Computed values

orthorhombic RaMgF₄ (Cmc2₁, No. 36)
functional: r2SCAN
conduction-band effective mass along b: 0.43 m_0
effective mass of electrons along the crystallographic a axis: 0.44 m_0
effective mass of electrons along the crystallographic c axis: 0.45 m_0

monoclinic MnVO₄ (Cm, No. 8)
functional: r²SCAN+U
conduction-band effective mass along b: 4.4 m_0
effective mass of electrons along the crystallographic c axis: 5.9 m_0

hexagonal La₃TcO₆(BO₃) (P6₃, No. 173)
functional: r2SCAN
electron eff. mass (ab plane): 11 m_0

orthorhombic ScNpO₃ (Pnma, No. 62)
functional: r2SCAN
conduction-band effective mass along b: 4.9 m_0
effective mass of electrons along the crystallographic a axis: 5.4 m_0
effective mass of electrons along the crystallographic c axis: 9.3 m_0

monoclinic GaSnO₂Cl (P2₁/m, No. 11)
functional: r²SCAN+rVV10
effective mass of electrons along the crystallographic a axis: 0.70 m_0
conduction-band effective mass along b: 1.6 m_0
out-of-plane (⊥ ab) electron effective mass m*: 4.6 m_0

rhombohedral NaNbF₆ (sodium hexafluoroniobate(V)) (R-3, No. 148)
functional: r2SCAN
electron eff. mass (ab plane): 33 m_0
effective mass of electrons along the crystallographic c axis: 25 m_0

CaF2 (P42/mnm)
functional: r2SCAN
electron eff. mass (ab plane): 0.61 m_0
effective mass of electrons along the crystallographic c axis: 0.62 m_0

tetragonal Rb₂AuO₂ (I4/mmm, No. 139)
functional: r²SCAN+rVV10
electron eff. mass (ab plane): 9.0 m_0

tetragonal SrGa₂O₄ (strontium gallate) (I-42d, No. 122)
functional: r2SCAN
electron eff. mass (ab plane): 0.37 m_0
effective mass of electrons along the crystallographic c axis: 0.34 m_0

monoclinic C₁₇H₁₄O₂ (Cc, No. 9)
functional: r²SCAN+rVV10
effective electron mass at 6° to the c direction: 4.7 m_0
electron effective mass m* along a direction tilted 6° from the reciprocal axis a*: 9.6 m_0
conduction-band effective mass along b: 10 m_0

orthorhombic MgHgS₂ (Pna2₁, No. 33)
functional: r2SCAN
effective mass of electrons along the crystallographic c axis: 0.22 m_0
conduction-band effective mass along b: 0.23 m_0
effective mass of electrons along the crystallographic a axis: 0.26 m_0

monoclinic Cs₄UCl₇ (C2/m, No. 12)
functional: r²SCAN+U
conduction-band effective mass along b: 0.75 m_0
electron effective mass m* along a direction tilted 8° from the reciprocal axis a*: 14 m_0
effective electron mass at 8° to the c direction: 20 m_0

GdInBr6 (C2)
functional: r²SCAN+rVV10
electron effective mass m* along a direction tilted 19° from the reciprocal axis a*: 0.78 m_0
conduction-band effective mass along b: 0.95 m_0
effective electron mass at 19° to the c direction: 2.3 m_0

monoclinic Sr₂Cu₂S₃ (C2/m, No. 12)
functional: r2SCAN
effective mass of electrons along the crystallographic c axis: 0.24 m_0
conduction-band effective mass along b: 0.41 m_0
effective mass of electrons normal to the (100) plane: 0.47 m_0

Ca3PdAs2 (Pnma)
functional: r2SCAN
conduction-band effective mass along b: 0.65 m_0
effective mass of electrons along the crystallographic c axis: 0.67 m_0
effective mass of electrons along the crystallographic a axis: 1.5 m_0

monoclinic RaMn(SO₄)₂ (C2/m, No. 12)
functional: r²SCAN+U
electron effective mass m* along a direction tilted 6° from the reciprocal axis a*: 0.51 m_0
conduction-band effective mass normal to that direction: 0.54 m_0

orthorhombic BaCo(SeO₃)₂ (Pnma, No. 62)
functional: r²SCAN+U
effective mass of electrons along the crystallographic a axis: 2.4 m_0
conduction-band effective mass along b: 3.8 m_0
effective mass of electrons along the crystallographic c axis: 4.0 m_0

triclinic SrMo(PO₄)₂ (P-1, No. 2)
functional: r²SCAN+U
electron mass 7° off the [110] direction: 34 m_0

triclinic C₄H₆N₄O₇ (P-1, No. 2)
functional: r²SCAN+rVV10
effective electron mass at 18° to the c direction: 13 m_0
conduction-band effective mass 24° off the ac-plane normal: 22 m_0

Sr2CaPbS4 (P2/m)
functional: r²SCAN+rVV10
conduction-band effective mass along b: 0.37 m_0
electron effective mass along [101]: 0.40 m_0
electron mass 2° off the [10−1] direction: 1.1 m_0

Gd2Ag2SeS3 (Cm)
functional: r2SCAN
effective electron mass at 30° to the c direction: 0.36 m_0
electron mass 7° off the [101] direction: 0.42 m_0
conduction-band effective mass along b: 0.70 m_0

hexagonal calcium dihydride
functional: r2SCAN
electron eff. mass (ab plane): 0.56 m_0
effective mass of electrons along the crystallographic c axis: 0.49 m_0

triclinic C₁₈H₁₆ClN₂OP (P-1, No. 2)
functional: r²SCAN+rVV10
electron mass 11° off the [110] direction: 6.5 m_0
electron mass 11° off the [1−10] direction: 22 m_0
electron m* at 13° relative to the a–b plane normal: 23 m_0

monoclinic BaCoPaO₅ (C2/c, No. 15)
functional: r²SCAN+U
conduction-band effective mass along b: 22 m_0
conduction-band effective mass at 3° from the a axis: 40 m_0